Calculated properties

| Compound | Space group | Case | Functional | Remark | Result |
|---|---|---|---|---|---|
| orthorhombic ordered Mg0.5Zn0.5O | Pmc2_1, orthorhombic | Ag interstitial (Ag(i)), ordered alloy | r2SCAN with HSE06 band edges + a hydrogenic model with r2SCAN's band mass | a lower state may be missing; less sure for a partly filled d or f shell; the host's gap may be too narrow | (+1/0) defect level above the top of the valence band 3.78 eV; (+1/0) defect level below the bottom of the conduction band 0.08 eV |
| CO group replacing one S atom in a suspended 1T-SnS2 monolayer | - | - | HSE06 | such values missed their lab check | (-1/-2) defect level above the top of the valence band 2.98 eV; (-1/-2) defect level below the bottom of the conduction band -0.46 eV; ε(-1/-2) vs. vacuum -4.46 eV |
| wurtzite GaN | P63mc | Li on Ga's site next to Mg on Ga's site, in its lowest form at each charge | HSE06 | the pair may not be bound; not checked against measurements | (-2/-3) defect level above the top of the valence band 1.99 eV; ∂(ε(-2/-3) − E_VBM)/∂P 2 meV/GPa; pressure coefficient of the depth of the (-2/-3) charge transition level below the conduction band edge 36 meV/GPa |
| B1 magnesium oxide | - | N atom occupying an O lattice site (NO), net spin moment: 1 μB for charge +4, 0 μB for charge +3 | HSE06 | it has rearranged away from the named sites; an unsure charge correction | (+4/+3) defect level above the top of the valence band 0.22 eV; (+4/+3) defect level below the bottom of the conduction band 6.32 eV |